Calculated properties

MnP-type PdSi (space group Pnma), +4.5% biaxial strain in the (010) plane by PET-OMat-S (machine-learned potential) → strain energy per atom 17.06 meV/atom, average in-plane stress (σ<sub>xx</sub> + σ<sub>yy</sub>)/2 (tensile > 0) 4.069 GPa
Cu4As2Se (space group P-6m2) by DFT-r2SCAN → heat of formation 0.2 eV per atom
ordered Mg<sub>0.4</sub>Zn<sub>0.6</sub>S<sub>0.8</sub>Se<sub>0.2</sub> (space group R3m) by DFT-r2SCAN → calculated bandgap 2.4 eV
ordered In<sub>0.5</sub>Ga<sub>0.5</sub>P<sub>0.5</sub>As<sub>0.5</sub> (space group R3m), ε_[0001] = -0.75%, uniaxial by GFN1-xTB (tight binding) → average volume per atom 24 Å³ per atom